Calculated properties

Within rVV10, niobium oxide (Nb2O5) (space group P2_1/m) is found to have a highest Gamma-point phonon wavenumber of the calculated cell of 943.6 cm⁻¹.